| crystal | system | functional | remark | principal ²⁹Si hyperfine value (smallest in size) [MHz] | principal ²⁹Si hyperfine value (middle in size) [MHz] | principal ²⁹Si hyperfine value (largest in size) [MHz] |
|---|---|---|---|---|---|---|
| Si (silicon) | O–vacancy defect pair ($\mathrm{O_{i}}$–$\mathrm{V_{Si}}$), charge +1, spin 1/2, about C2v symmetry, nucleus: Si with 4 Si at 2.36 Å, 5.74 Å from the atom with the most spin, mean of 4 alike | HSE06 | the isotropic part lacks core polarization | -10.4 | -10.7 | -14.7 |